DFT (r2SCAN) gives Li3TaO4 (trilithium tantalate) (space group C2/m) (+2% biaxial strain in the (001) plane, other dimensions held) a frequency of the lowest Γ-point optical mode (negative values denote imaginary frequencies) of 60.28 cm^-1, a mean clamped-ion dielectric constant of 3.678 and an orientationally averaged refractive index in the long-wavelength limit of 1.918.

hybrid DFT (HSE06) gives SnSi3 (space group Pmmn) (-1.5% biaxial strain in the (010) plane) a frequency of the lowest Γ-point optical mode (negative values denote imaginary frequencies) of 75.35 cm^-1.